At the r²SCAN level, the 12 Zn atoms in amorphous indium gallium zinc oxide with an atomic ratio of In:Ga:Zn = 3:2:1 (defect-free, quenched sample 3) (remark: such values missed their lab check; a learned potential made the glass) shows an avg. ⁶⁷Zn QCC magnitude (C_Q, all sites) of 21.2 MHz, a ⟨abs(C_Q)⟩ of ⁶⁷Zn over the 9 sites with 4 Zn–O bonds each of 23.7 MHz and a ⟨abs(C_Q)⟩ of ⁶⁷Zn over the 3 sites with 5 Zn–O bonds each of 13.8 MHz.